DFT results

1. low-density a-InGaZnO4 model with ρ = 5.53 g·cm⁻³, Zn atom (bonded to 4 O; 2.57 Å from the defect) at interstitial H (charge -1; as a hydroxyl; nearest metals Zn at 2.4 Å, Zn at 2.5 Å, Zn at 2.6 Å, In at 3.3 Å and Ga at 3.4 Å): HSE06 on r2SCAN geometries (remark: such values missed their lab check; a learned potential made the glass; it may ionize in a larger cell; metals trap two of the electrons, and in HSE06 such forms are almost never as stable as charge +1; includes a lasting rearrangement of the glass) ⁶⁷Zn quadrupole coupling constant (C_Q) -24.0 MHz